In atom inserted into amorphous Al3O3N, charge state +1, averaged over cells; DD-PBE0 on r²SCAN geometries (remark: not checked against measurements; a learned potential made the glass); diffusion barrier for 10 Å of travel starting at the global-minimum site 3.62 eV
added calcium atom in amorphous SiO2 of normal density made by bond switching, charge state +2, averaged over cells; DD-PBE0 on r²SCAN geometries (remark: not checked against measurements; the glass is a bond-switching model); diffusion barrier for 10 Å of travel starting at the global-minimum site 1.10 eV
Li atom inserted into amorphous Al2O3, charge state +1, averaged over cells; r²SCAN+rVV10 on r²SCAN geometries (remark: not checked against measurements; a learned potential made the glass); diffusion barrier for 10 Å of travel starting at the global-minimum site 1.98 eV
extra Li atom in densified amorphous SiO2, charge state +1, averaged over cells; DD-PBE0 on r²SCAN geometries (remark: not checked against measurements; the glass is a bond-switching model); diffusion barrier for 10 Å of travel starting at the global-minimum site 0.80 eV
an extra Cu atom in amorphous HfSiO4, charge +1, mean over cells; r2SCAN (remark: not checked against measurements; a learned potential made the glass); diffusion barrier for 10 Å of travel starting at the global-minimum site 1.06 eV
Rb atom inserted into amorphous Si3N4, charge state +1, averaged over cells; PBEsol on r²SCAN geometries (remark: not checked against measurements; a learned potential made the glass; the guest binds to a flaw of the glass in some cells; a lower path may be missing); diffusion barrier for 10 Å of travel starting at the global-minimum site 6.66 eV
an extra Co atom in organosilicate glass (SiCOH) with one methyl group to each Si, charge 0, mean over cells; PBEsol on r²SCAN geometries (remark: not checked against measurements; the glass is a bond-switching model; charge or spin leaves the guest in some cells; an electronic state is unsure; a lower path may be missing; a saddle is unconfirmed); diffusion barrier for 10 Å of travel starting at the global-minimum site 2.03 eV
amorphous SiBCN with 8% H and one added Ru atom, charge state +1, averaged over cells; PBEsol on r²SCAN geometries (remark: not checked against measurements; the glass is a bond-switching model; the guest binds to a flaw of the glass in some cells; charge or spin leaves the guest in some cells; an electronic state is unsure); diffusion barrier for 10 Å of travel starting at the global-minimum site 3.83 eV
interstitial Sr solute atom in hydrogen-containing amorphous silicon nitride (SiN:H, 20% H), charge state 0, averaged over cells; r2SCAN (remark: not checked against measurements; the glass is a bond-switching model; a lower path may be missing; the guest binds to a flaw of the glass in some cells); diffusion barrier for 10 Å of travel starting at the global-minimum site 3.64 eV
interstitial Ni solute atom in hydrogen-containing amorphous silicon nitride (SiN:H, 20% H), charge state +1, averaged over cells; PBEsol on r²SCAN geometries (remark: not checked against measurements; the glass is a bond-switching model); diffusion barrier for 10 Å of travel starting at the global-minimum site 1.56 eV
Na atom inserted into amorphous ZrO2, charge state +1, averaged over cells; PBEsol on r²SCAN geometries (remark: not checked against measurements; a learned potential made the glass; a lower path may be missing); diffusion barrier for 10 Å of travel starting at the global-minimum site 2.88 eV
interstitial Mo in a-SiCN:H with 39 at.% H, charge state 0, averaged over cells; PBEsol on r²SCAN geometries (remark: not checked against measurements; the glass is a bond-switching model; an electronic state is unsure; a saddle is unconfirmed; a lower path may be missing); diffusion barrier for 10 Å of travel starting at the global-minimum site 5.00 eV
Pb atom inserted into amorphous Al2O3, charge state +2, averaged over cells; DD-PBE0 on r²SCAN geometries (remark: not checked against measurements; a learned potential made the glass; a lower path may be missing); diffusion barrier for 10 Å of travel starting at the global-minimum site 4.55 eV
V atom inserted into amorphous SiO2, charge state +1, averaged over cells; r²SCAN+rVV10 on r²SCAN geometries (remark: the same calculation in r2SCAN missed its lab check; a learned potential made the glass); diffusion barrier for 10 Å of travel starting at the global-minimum site 0.82 eV
Cu atom inserted into amorphous As2Se3, charge state +1, averaged over cells; r2SCAN (remark: this method missed its lab check; a learned potential made the glass; the guest binds to a flaw of the glass in some cells); diffusion barrier for 10 Å of travel starting at the global-minimum site 0.79 eV
Cu atom inserted into amorphous MgAl2O4, charge state +1, averaged over cells; PBEsol on r²SCAN geometries (remark: not checked against measurements; a learned potential made the glass); diffusion barrier for 10 Å of travel starting at the global-minimum site 1.75 eV
Al atom inserted into amorphous Si4O5N2, charge state 0, averaged over cells; r²SCAN+rVV10 on r²SCAN geometries (remark: not checked against measurements; a learned potential made the glass; charge or spin leaves the guest in some cells; a lower path may be missing); diffusion barrier for 10 Å of travel starting at the global-minimum site 3.68 eV
Rb atom inserted into amorphous InGaZnO4, charge state +1, averaged over cells; DD-PBE0 on r²SCAN geometries (remark: not checked against measurements; a learned potential made the glass; a lower path may be missing); diffusion barrier for 10 Å of travel starting at the global-minimum site 3.69 eV
extra Ga atom in porous OSG (SiCOH) with CH3:Si = 2:3, charge state +1, averaged over cells; r²SCAN+rVV10 on r²SCAN geometries (remark: not checked against measurements; the glass is a bond-switching model); diffusion barrier for 10 Å of travel starting at the global-minimum site 0.50 eV
Co atom inserted into amorphous SiO2, charge state +1, averaged over cells; PBEsol on r²SCAN geometries (remark: the same calculation in r2SCAN missed its lab check; a learned potential made the glass); diffusion barrier for 10 Å of travel starting at the global-minimum site 0.67 eV
Cu atom inserted into amorphous Y2Si2O7, charge state +1, averaged over cells; r²SCAN+rVV10 on r²SCAN geometries (remark: not checked against measurements; a learned potential made the glass); diffusion barrier for 10 Å of travel starting at the global-minimum site 1.54 eV
Zn atom inserted into amorphous Al2SiO5, charge state +2, averaged over cells; r²SCAN+rVV10 on r²SCAN geometries (remark: not checked against measurements; a learned potential made the glass); diffusion barrier for 10 Å of travel starting at the global-minimum site 2.21 eV
K atom inserted into amorphous AlN, charge state +1, averaged over cells; r²SCAN+rVV10 on r²SCAN geometries (remark: not checked against measurements; a learned potential made the glass; a lower path may be missing); diffusion barrier for 10 Å of travel starting at the global-minimum site 4.53 eV
an extra Co atom in amorphous Si3N4, charge +1, mean over cells; r2SCAN (remark: not checked against measurements; a learned potential made the glass; the guest binds to a flaw of the glass in some cells; a lower path may be missing); diffusion barrier for 10 Å of travel starting at the global-minimum site 2.58 eV